DFT results

When MgZr (112̄0) (R3̄m, no. 166) (film thickness 6.1 Å) is calculated with optB88-vdW, the vacuum work function is 3.6 eV.